{"compound": "ZnInGaO4", "space_group": "No. 160", "system": "Fe_In center, ordered configuration, +1 charge state, 4 unpaired spins", "method": "r2SCAN + T-matrix", "remark": "not checked against measurements; the defect's scattering is probably a little low; a charged defect's resonance can depend on the cell's size; leaves out scattering by the defect's spin or reorientation; the change in the bonds probably reaches beyond the atoms calculated; the real, disordered material conducts heat much less well", "lowest resonant phonon-scattering frequency (sharp or broad, from the scattering phase shifts) [THz]": 2.5}
{"compound": "AlN", "system": "Cr_i center, net charge: +3, number of unpaired electrons: 3", "method": "PBEsol (partly with r2SCAN force constants) + T-matrix", "remark": "not checked against measurements; the defect's scattering is probably a little low; a charged defect's resonance can depend on the cell's size; leaves out scattering by the defect's spin or reorientation", "lowest resonant phonon-scattering frequency (sharp or broad, from the scattering phase shifts) [THz]": 3.8}
{"compound": "zinc-blende AlP", "space_group": "F-43m", "system": "C on P's site, charge -1", "method": "r2SCAN + T-matrix", "remark": "not checked against measurements; the defect's scattering is probably a little low; a charged defect's resonance can depend on the cell's size", "lowest resonant phonon-scattering frequency (sharp or broad, from the scattering phase shifts) [THz]": 6.6}
{"compound": "beta-Ga2O3", "system": "Sb_Ga center, neutral defect on the octahedrally coordinated Ga site", "method": "PBEsol (partly with r2SCAN force constants) + T-matrix", "remark": "not checked against measurements", "lowest resonant phonon-scattering frequency (sharp or broad, from the scattering phase shifts) [THz]": 1.6}
{"compound": "InP", "system": "C_In center, net charge -1, off-centre C in the optimised geometry", "method": "PBEsol (partly with r2SCAN force constants) + T-matrix", "remark": "not checked against measurements; the defect's scattering is probably a little low; a charged defect's resonance can depend on the cell's size; rough, as its electronic state depends on the k-points; the force constants are rough", "lowest resonant phonon-scattering frequency (sharp or broad, from the scattering phase shifts) [THz]": 2.8}
{"compound": "ZnO", "system": "Ta_Zn center, charge state +3", "method": "PBEsol (partly with r2SCAN force constants) + T-matrix", "remark": "not checked against measurements; the defect's scattering is probably a little low; a charged defect's resonance can depend on the cell's size", "lowest resonant phonon-scattering frequency (sharp or broad, from the scattering phase shifts) [THz]": 1.3}
{"compound": "bixbyite In2O3", "space_group": "Ia-3", "system": "Rh on In's site, S6-symmetric In site, neutral", "method": "HSE06 (partly with r2SCAN force constants) + T-matrix", "remark": "not checked against measurements", "lowest resonant phonon-scattering frequency (sharp or broad, from the scattering phase shifts) [THz]": 4.7}
{"compound": "sapphire (Al2O3)", "system": "Ce_Al center, charge state +1", "method": "PBEsol (partly with r2SCAN force constants) + T-matrix", "remark": "not checked against measurements; the defect's scattering is probably a little low; a charged defect's resonance can depend on the cell's size", "lowest resonant phonon-scattering frequency (sharp or broad, from the scattering phase shifts) [THz]": 2.8}